{"compound": "TiCuZnIn", "space_group": "Pmmm", "method": "DFT-r2SCAN", "resistivity times mean free path along worst axis [×10⁻¹⁶ Ω m²]": 27.1}
{"compound": "monoclinic YPd8Au2", "space_group": "C2/m, monoclinic", "method": "DFT-r2SCAN", "resistivity times mean free path along worst axis [×10⁻¹⁶ Ω m²]": 19.9}